* TiO2 (P3121), -1% uniaxial strain along [0001]: WC (remark: doubtful: the cells may differ in a second way, such as a distortion that only some of them made, so their differences needn't come from the stated change) effective mass of electrons 1.50 m₀ [measured: unstrained TiO2 (anatase, I41/amd): electron mass = 1 m_e (smallest effective mass, slightly oxygen-deficient)]
* SnSi3Ge4 (P3m1): DFT-PBEsol lattice constant a 4.019 Å, unit-cell parameter c 13.22 Å, theoretical density 4.430 g/cm3, mean nearest-neighbour (NN) spacing 2.434 Å